the gas-phase dissociative electron attachment e⁻ + InCl2(NHtBu) → InCl(NHtBu)⁻ + Cl was studied in PBE0-D3(BJ)//ωB97X-D3(BJ) (remark: not checked against measurements), where its thermochemical threshold energy at 0 K equals 1.30 eV.